First-principles data

We ran DFT-r2SCAN on ZnRh2O4 (space group Fd-3m, no. 227) (temperature: 300, grain: 20) and found that its lattice thermal conductivity along the most conductive direction at room temperature (BTE, r2SCAN) is 52.66 W m⁻¹ K⁻¹, its average lattice thermal conductivity κL at room temperature without isotope scattering (Boltzmann transport equation, r2SCAN) is 54.88 W m⁻¹ K⁻¹, its four-phonon (4ph) share of scattering among the phonons responsible for heat transport at room temperature from the Peierls–Boltzmann equation in r2SCAN is 6 % and its r2SCAN BTE mean free path Λ50 at 50% thermal conductivity accumulation at room temperature is 178.2 nm.